Formula; Space group; System; Theory; IP [eV]
SnTl2HgI4 (010); C2/m, #12; 4.6 Å film; DFT (r2SCAN); 5.75